Relaxed structures from a DFT study of the step SiH3* → SiH2* + H* (earlier: SiH4 dissociates at its bond to H) on bare Ru(0001)

They can include metastable forms, forms that only their symmetry keeps from distorting, and reference structures, such as a clean host or a free molecule. Many lattices were held, and may come from another functional. Learned potentials proposed many of the starting structures, and made any amorphous part.

A slab (4 H, 64 Ru and 1 Si atoms), relaxed in r2SCAN+rVV10 with the first 32 atoms held:
69
Lattice="10.788 0 0 -5.394 9.3427 0 0 0 20" pbc="T T F"
Ru 0 1.557 4.75
Ru 2.697 1.557 4.75
Ru 5.394 1.557 4.75
Ru 8.091 1.557 4.75
Ru -1.348 3.893 4.75
Ru 1.349 3.893 4.75
Ru 4.046 3.893 4.75
Ru 6.743 3.893 4.75
Ru -2.697 6.229 4.75
Ru 0 6.229 4.75
Ru 2.697 6.229 4.75
Ru 5.394 6.229 4.75
Ru -4.045 8.564 4.75
Ru -1.348 8.564 4.75
Ru 1.349 8.564 4.75
Ru 4.046 8.564 4.75
Ru 1.349 0.779 6.876
Ru 4.045 0.779 6.876
Ru 6.743 0.779 6.876
Ru 9.44 0.779 6.876
Ru 0 3.114 6.876
Ru 2.697 3.114 6.876
Ru 5.394 3.114 6.876
Ru 8.091 3.114 6.876
Ru -1.348 5.45 6.876
Ru 1.349 5.45 6.876
Ru 4.046 5.45 6.876
Ru 6.743 5.45 6.876
Ru -2.697 7.786 6.876
Ru 0 7.786 6.876
Ru 2.697 7.786 6.876
Ru 5.394 7.786 6.876
Ru 0.007 1.549 9.004
Ru 2.708 1.548 9.005
Ru 5.401 1.547 8.993
Ru 8.093 1.556 9.016
Ru -1.339 3.883 8.996
Ru 1.351 3.888 8.995
Ru 4.049 3.891 8.998
Ru 6.754 3.892 8.992
Ru -2.688 6.227 8.998
Ru 0.014 6.22 8.967
Ru 2.702 6.229 8.995
Ru 5.407 6.223 9.005
Ru -4.043 8.563 9.011
Ru -1.343 8.558 8.998
Ru 1.361 8.561 8.996
Ru 4.056 8.562 9.004
Ru 1.356 0.785 11.045
Ru 4.035 0.793 11.045
Ru 6.755 0.797 11.047
Ru 9.439 0.779 11.046
Ru -0.003 3.078 11.047
Ru 5.405 3.108 11.042
Ru 8.082 3.094 11.047
Ru 6.724 5.452 11.045
Ru -2.731 7.805 11.044
Ru 2.726 7.806 11.047
Ru 5.392 7.776 11.045
Ru 2.704 3.093 11.061
Ru -1.419 5.406 11.139
Ru 1.409 5.415 11.133
Ru 4.067 5.454 11.061
Ru 0.003 7.869 11.139
H 2.669 4.688 12.185
H -1.655 5.422 12.806
Si 0.017 6.218 12.836
H -0.129 8.065 12.807
H 0.057 6.195 14.317

A slab (4 H, 64 Ru and 1 Si atoms), relaxed in rev-vdW-DF2 with the first 32 atoms held:
69
Lattice="10.788 0 0 -5.394 9.3427 0 0 0 20" pbc="T T F"
Ru 0 1.557 4.75
Ru 2.697 1.557 4.75
Ru 5.394 1.557 4.75
Ru 8.091 1.557 4.75
Ru -1.348 3.893 4.75
Ru 1.349 3.893 4.75
Ru 4.046 3.893 4.75
Ru 6.743 3.893 4.75
Ru -2.697 6.229 4.75
Ru 0 6.229 4.75
Ru 2.697 6.229 4.75
Ru 5.394 6.229 4.75
Ru -4.045 8.564 4.75
Ru -1.348 8.564 4.75
Ru 1.349 8.564 4.75
Ru 4.046 8.564 4.75
Ru 1.349 0.779 6.876
Ru 4.045 0.779 6.876
Ru 6.743 0.779 6.876
Ru 9.44 0.779 6.876
Ru 0 3.114 6.876
Ru 2.697 3.114 6.876
Ru 5.394 3.114 6.876
Ru 8.091 3.114 6.876
Ru -1.348 5.45 6.876
Ru 1.349 5.45 6.876
Ru 4.046 5.45 6.876
Ru 6.743 5.45 6.876
Ru -2.697 7.786 6.876
Ru 0 7.786 6.876
Ru 2.697 7.786 6.876
Ru 5.394 7.786 6.876
Ru 2.708 1.549 9.01
Ru 5.4 1.548 8.998
Ru 0.006 1.552 9.009
Ru 8.092 1.557 9.021
Ru -1.339 3.884 9.003
Ru 1.351 3.888 9
Ru 4.049 3.891 9.003
Ru 6.753 3.892 8.998
Ru -2.691 6.228 9.003
Ru 0.014 6.22 8.977
Ru 2.703 6.229 9
Ru 5.407 6.223 9.01
Ru -4.043 8.562 9.016
Ru -1.345 8.559 9.003
Ru 1.361 8.561 9.003
Ru 4.053 8.561 9.009
Ru 1.354 0.784 11.062
Ru 4.036 0.795 11.06
Ru 6.754 0.797 11.063
Ru 9.438 0.779 11.062
Ru -0.004 3.081 11.065
Ru 2.704 3.092 11.075
Ru 5.405 3.108 11.059
Ru 8.081 3.095 11.063
Ru -1.417 5.409 11.147
Ru 1.405 5.417 11.141
Ru 4.069 5.455 11.075
Ru 6.723 5.45 11.06
Ru -2.731 7.805 11.06
Ru 2.724 7.805 11.065
Ru 5.392 7.778 11.062
Ru 0.001 7.865 11.148
H 2.675 4.684 12.211
H -1.675 5.424 12.821
H -0.141 8.081 12.822
Si 0.022 6.215 12.866
H 0.052 6.198 14.36

A slab (4 H, 64 Ru and 1 Si atoms), relaxed in PBEsol with the first 32 atoms held:
69
Lattice="10.788 0 0 -5.394 9.3427 0 0 0 20" pbc="T T F"
Ru 0 1.557 4.75
Ru 2.697 1.557 4.75
Ru 5.394 1.557 4.75
Ru 8.091 1.557 4.75
Ru -1.348 3.893 4.75
Ru 1.349 3.893 4.75
Ru 4.046 3.893 4.75
Ru 6.743 3.893 4.75
Ru -2.697 6.229 4.75
Ru 0 6.229 4.75
Ru 2.697 6.229 4.75
Ru 5.394 6.229 4.75
Ru -4.045 8.564 4.75
Ru -1.348 8.564 4.75
Ru 1.349 8.564 4.75
Ru 4.046 8.564 4.75
Ru 1.349 0.779 6.876
Ru 4.045 0.779 6.876
Ru 6.743 0.779 6.876
Ru 9.44 0.779 6.876
Ru 0 3.114 6.876
Ru 2.697 3.114 6.876
Ru 5.394 3.114 6.876
Ru 8.091 3.114 6.876
Ru -1.348 5.45 6.876
Ru 1.349 5.45 6.876
Ru 4.046 5.45 6.876
Ru 6.743 5.45 6.876
Ru -2.697 7.786 6.876
Ru 0 7.786 6.876
Ru 2.697 7.786 6.876
Ru 5.394 7.786 6.876
Ru 0.008 1.55 8.985
Ru 2.708 1.549 8.984
Ru 5.401 1.547 8.974
Ru 8.093 1.556 8.995
Ru -1.338 3.881 8.978
Ru 1.35 3.887 8.977
Ru 4.049 3.891 8.979
Ru 6.754 3.892 8.974
Ru -2.691 6.228 8.979
Ru 0.015 6.22 8.95
Ru 2.703 6.23 8.977
Ru 5.407 6.223 8.984
Ru -4.042 8.562 8.991
Ru -1.346 8.559 8.979
Ru 1.364 8.561 8.978
Ru 4.056 8.561 8.985
Ru 1.356 0.784 11.011
Ru 4.036 0.794 11.011
Ru 6.754 0.797 11.012
Ru 9.438 0.78 11.011
Ru -0.003 3.078 11.015
Ru 2.704 3.094 11.025
Ru 5.406 3.107 11.007
Ru 8.08 3.095 11.012
Ru 6.724 5.45 11.011
Ru 4.067 5.454 11.025
Ru -2.732 7.806 11.013
Ru 2.727 7.806 11.016
Ru 5.393 7.777 11.011
Ru -1.419 5.406 11.088
Ru 1.41 5.414 11.089
Ru 0.002 7.868 11.088
H 2.677 4.683 12.14
H -1.688 5.413 12.746
H -0.138 8.098 12.746
Si 0.012 6.221 12.786
H 0.025 6.214 14.283

A slab (4 H, 64 Ru and 1 Si atoms), relaxed in r2SCAN+rVV10 with the first 32 atoms held:
69
Lattice="10.788 0 0 -5.394 9.3427 0 0 0 20" pbc="T T F"
Ru 0 1.557 4.75
Ru 2.697 1.557 4.75
Ru 5.394 1.557 4.75
Ru 8.091 1.557 4.75
Ru -1.348 3.893 4.75
Ru 1.348 3.893 4.75
Ru 4.045 3.893 4.75
Ru 6.743 3.893 4.75
Ru -2.697 6.228 4.75
Ru 0 6.228 4.75
Ru 2.697 6.228 4.75
Ru 5.394 6.228 4.75
Ru -4.045 8.564 4.75
Ru -1.348 8.564 4.75
Ru 1.348 8.564 4.75
Ru 4.045 8.564 4.75
Ru 1.348 0.779 6.876
Ru 4.045 0.779 6.876
Ru 6.743 0.779 6.876
Ru 9.44 0.779 6.876
Ru 0 3.114 6.876
Ru 2.697 3.114 6.876
Ru 5.394 3.114 6.876
Ru 8.091 3.114 6.876
Ru -1.348 5.45 6.876
Ru 1.348 5.45 6.876
Ru 4.045 5.45 6.876
Ru 6.743 5.45 6.876
Ru -2.697 7.786 6.876
Ru 0 7.786 6.876
Ru 2.697 7.786 6.876
Ru 5.394 7.786 6.876
Ru 0.009 1.543 9.007
Ru 2.703 1.55 8.994
Ru 5.402 1.547 8.997
Ru 8.1 1.552 8.995
Ru -1.341 3.886 8.995
Ru 1.353 3.886 8.999
Ru 4.047 3.892 8.995
Ru 6.755 3.891 8.997
Ru -2.689 6.226 8.998
Ru 0.007 6.225 8.98
Ru 2.705 6.229 8.999
Ru 5.404 6.227 8.993
Ru -4.047 8.565 9.005
Ru -1.342 8.558 8.999
Ru 1.358 8.562 8.994
Ru 4.062 8.563 9.007
Ru 1.358 0.78 11.044
Ru 9.441 0.778 11.042
Ru 0.003 3.08 11.047
Ru 5.396 3.113 11.038
Ru -2.72 7.798 11.049
Ru 2.728 7.8 11.047
Ru 5.398 7.777 11.043
Ru 4.036 0.793 11.061
Ru 6.76 0.795 11.062
Ru 2.711 3.092 11.06
Ru 8.086 3.091 11.062
Ru -1.398 5.413 11.129
Ru 1.404 5.418 11.126
Ru 4.071 5.45 11.06
Ru 6.725 5.452 11.061
Ru 0.008 7.847 11.129
H -2.664 4.688 12.185
H 2.668 4.688 12.179
H 0.003 9.306 12.185
Si 0.002 6.227 12.832
H 0.001 6.227 14.323

A slab (4 H, 64 Ru and 1 Si atoms), relaxed in rev-vdW-DF2 with the first 32 atoms held:
69
Lattice="10.788 0 0 -5.394 9.3427 0 0 0 20" pbc="T T F"
Ru 0 1.557 4.75
Ru 2.697 1.557 4.75
Ru 5.394 1.557 4.75
Ru 8.091 1.557 4.75
Ru -1.348 3.893 4.75
Ru 1.348 3.893 4.75
Ru 4.045 3.893 4.75
Ru 6.743 3.893 4.75
Ru -2.697 6.228 4.75
Ru 0 6.228 4.75
Ru 2.697 6.228 4.75
Ru 5.394 6.228 4.75
Ru -4.045 8.564 4.75
Ru -1.348 8.564 4.75
Ru 1.348 8.564 4.75
Ru 4.045 8.564 4.75
Ru 1.348 0.779 6.876
Ru 4.045 0.779 6.876
Ru 6.743 0.779 6.876
Ru 9.44 0.779 6.876
Ru 0 3.114 6.876
Ru 2.697 3.114 6.876
Ru 5.394 3.114 6.876
Ru 8.091 3.114 6.876
Ru -1.348 5.45 6.876
Ru 1.348 5.45 6.876
Ru 4.045 5.45 6.876
Ru 6.743 5.45 6.876
Ru -2.697 7.786 6.876
Ru 0 7.786 6.876
Ru 2.697 7.786 6.876
Ru 5.394 7.786 6.876
Ru 0.008 1.546 9.013
Ru 5.4 1.549 9.002
Ru 2.701 1.551 9
Ru 8.098 1.553 9.001
Ru -1.343 3.886 8.999
Ru 1.351 3.885 9.005
Ru 4.046 3.893 9.001
Ru 6.752 3.891 9.002
Ru -2.691 6.228 9.003
Ru 0.006 6.225 8.989
Ru 2.705 6.23 9.005
Ru 5.401 6.228 9
Ru -4.047 8.565 9.01
Ru -1.345 8.56 9.003
Ru 1.357 8.563 8.999
Ru 4.059 8.563 9.012
Ru 1.357 0.78 11.061
Ru 4.034 0.794 11.076
Ru 6.76 0.795 11.076
Ru 9.441 0.778 11.059
Ru 0.002 3.083 11.064
Ru 2.71 3.091 11.075
Ru 5.395 3.114 11.055
Ru 8.086 3.091 11.076
Ru -1.394 5.416 11.138
Ru 1.4 5.421 11.135
Ru 4.072 5.451 11.075
Ru 6.724 5.453 11.076
Ru -2.719 7.798 11.064
Ru 0.007 7.842 11.138
Ru 2.725 7.8 11.064
Ru 5.397 7.778 11.06
H -2.667 4.689 12.213
H 2.667 4.689 12.209
H 0 9.309 12.213
Si 0.003 6.227 12.863
H 0.002 6.227 14.367

A slab (4 H, 64 Ru and 1 Si atoms), relaxed in PBEsol with the first 32 atoms held:
69
Lattice="10.788 0 0 -5.394 9.3427 0 0 0 20" pbc="T T F"
Ru 0 1.557 4.75
Ru 2.697 1.557 4.75
Ru 5.394 1.557 4.75
Ru 8.091 1.557 4.75
Ru -1.348 3.893 4.75
Ru 1.348 3.893 4.75
Ru 4.045 3.893 4.75
Ru 6.743 3.893 4.75
Ru -2.697 6.228 4.75
Ru 0 6.228 4.75
Ru 2.697 6.228 4.75
Ru 5.394 6.228 4.75
Ru -4.045 8.564 4.75
Ru -1.348 8.564 4.75
Ru 1.348 8.564 4.75
Ru 4.045 8.564 4.75
Ru 1.348 0.779 6.876
Ru 4.045 0.779 6.876
Ru 6.743 0.779 6.876
Ru 9.44 0.779 6.876
Ru 0 3.114 6.876
Ru 2.697 3.114 6.876
Ru 5.394 3.114 6.876
Ru 8.091 3.114 6.876
Ru -1.348 5.45 6.876
Ru 1.348 5.45 6.876
Ru 4.045 5.45 6.876
Ru 6.743 5.45 6.876
Ru -2.697 7.786 6.876
Ru 0 7.786 6.876
Ru 2.697 7.786 6.876
Ru 5.394 7.786 6.876
Ru 0.008 1.545 8.988
Ru 5.401 1.548 8.978
Ru 2.701 1.55 8.974
Ru 8.099 1.553 8.975
Ru -1.341 3.885 8.975
Ru 1.352 3.884 8.98
Ru 4.047 3.892 8.976
Ru 6.754 3.891 8.978
Ru -2.691 6.228 8.979
Ru 0.007 6.225 8.962
Ru 2.706 6.23 8.98
Ru 5.402 6.228 8.974
Ru -4.047 8.565 8.986
Ru -1.345 8.559 8.979
Ru 1.359 8.562 8.975
Ru 4.061 8.564 8.988
Ru 1.356 0.781 11.009
Ru 4.037 0.793 11.025
Ru 6.757 0.794 11.025
Ru 9.44 0.779 11.007
Ru 0.002 3.082 11.014
Ru 2.71 3.094 11.024
Ru 5.395 3.113 11.004
Ru 8.085 3.094 11.025
Ru 4.07 5.449 11.024
Ru 6.726 5.451 11.025
Ru -2.72 7.799 11.016
Ru 2.727 7.8 11.014
Ru 5.396 7.778 11.009
Ru -1.398 5.414 11.083
Ru 1.404 5.418 11.08
Ru 0.007 7.846 11.083
H -2.667 4.688 12.142
H 2.669 4.688 12.137
H 0.001 9.309 12.142
Si 0.004 6.226 12.788
H 0.003 6.226 14.295
